InCd3 [Immm] by PBE+D3(BJ) -> volume per atom 23.3 Å³ per atom
FeRuAl2O6 [C2/m] by DFT (PBEsol) -> volume per atom 11.3 Å³ per atom